Crystal & Case & Functional & Remark & ⟨ICOHP⟩ of Cl–Mo bonds, added Cl bound to 3 Mo [eV] & ⟨ICOBI⟩(Cl–Mo), added Cl, CN_Mo = 3 \\
\hline
clean Mo(110) surface after uptake of 10.7 Cl atoms/nm² & 0.84 nm² cell & r²SCAN+rVV10 & from a provisional projection & -2.29 & 0.32 \\